Calculations on a surface O atom (bonded to 2 Hf; 0.8 Å below the adsorbate-free surface's top heavy atom) beside reacted hexafluorobutadiene (turned into C4HF6 (with H from the slab, on Hf and O)) on hydroxylated monoclinic HfO₂ (001) facet with 7.6 μ-OH groups per nm² (surface concentration Γ = 0.95 nm⁻²) with r2SCAN on r2SCAN+rVV10 geometries (remark: other products may be lower) yield an initial-state Bader charge of O (no core hole) of -1.26 e and an O Bader charge (core-hole state, incl. hole charge) of -0.76 e.